With r2SCAN-L, we obtain for AgAu (Pmma, #51) an energy of formation of -0.07 eV/atom. Measurements on Ag0.5Au0.5 (alloy, Fm-3m) find a formation enthalpy of -0.95 kcal/mol (solid solution). Calculations on MgIn2SnN4 (I-42m, #121) with PET-OMat-S (machine-learned potential) yield an energy of formation of -0.18 eV/atom.